{"compound": "LaTiPt₂Zn", "space_group": "I-4m2", "system": "+1.5% isotropic strain within the (100) plane", "method": "SevenNet-l3i5 (machine-learned potential)", "energy relative to the unstrained cell [meV/atom]": 1.931, "mean in-plane stress, positive in tension [GPa]": 1.025}
{"compound": "BaCa₂SrTaNbO₉", "space_group": "P3m1", "method": "DFT (r2SCAN)", "mean electron effective mass [m_e]": 0.80}
{"compound": "ZnLuNO", "space_group": "Pmma", "method": "rev-vdW-DF2", "volume [Å³/atom]": 13.5}
{"compound": "Hf6N2O", "space_group": "P-31m", "method": "DFT (r2SCAN)", "density of states within about 0.4 eV of the Fermi level [states/eV per atom]": 0.598}
{"compound": "V2NiSi2", "space_group": "P4/mbm", "method": "r2SCAN+rVV10", "density of states within about 0.2 eV of the Fermi level [states/eV per atom]": 0.838}
{"compound": "A15 V₃Au", "system": "+0.8% isotropic strain within the (110) plane", "method": "DFT-PBEsol", "lowest optical phonon at the zone centre (negative if imaginary) [cm⁻¹]": 81.18}
{"compound": "SrAg₄Sb₂", "space_group": "R-3m", "system": "+1% [11-20] uniaxial strain", "method": "DFT-PBEsol", "remark": "without LO-TO splitting", "highest zone-center phonon frequency [cm-1]": 152}
{"compound": "GaGe2Bi", "space_group": "I-42d", "method": "PET-OMat-S (machine-learned potential)", "remark": "metallic, and in good metals electrons carry most of the heat; the lattice part leaves out scattering by electrons, so may be too high", "lowest optical phonon at the zone centre (negative if imaginary) [cm⁻¹]": 47.49, "mean lattice thermal conductivity at 300 K [W/(m K)]": 7.237, "lattice thermal conductivity across the c axis at 300 K [W/(m K)]": 7.286, "lattice thermal conductivity along the c axis at 300 K [W/(m K)]": 7.139, "mean lattice thermal conductivity at 300 K with a single isotope of each element [W/(m K)]": 7.327}
{"compound": "K₂InGaH₄", "space_group": "Amm2", "method": "DFT-PBEsol", "remark": "doubtful", "static dielectric constant": 9.9}
{"compound": "KN₃", "space_group": "R-3m", "measured": "KN3 (I4/mcm): formation enthalpy = -1.4 kJ/mol (298 K)", "method": "WC", "remark": "doubtful: it includes the strain energy of another functional's geometry", "formation energy [eV/atom]": -0.19}
{"compound": "Ni₂CuAl₃", "space_group": "Cmmm", "system": "under 20 GPa", "method": "PET-OMat-S (machine-learned potential)", "remark": "without LO-TO splitting", "highest zone-center phonon frequency [cm-1]": 402}
{"compound": "BaTiO3", "space_group": "P21/m", "method": "PBEsol+DMFT", "largest lasting moment of a d shell in the paramagnet [μB]": 0.034, "largest instantaneous moment of a d shell [μB]": 1.208}